Calculated properties

Within r2SCAN with HSE06 band edges, the N_O defect in BaZnP2O7 in P-1 (Wyck. 2i, x/a = 0.27, y/b = 0.63, z/c = 0.09) is found to have a photoluminescence linewidth at room temperature for recombination of a conduction-band electron with the defect in charge state 0 of 0.88 eV.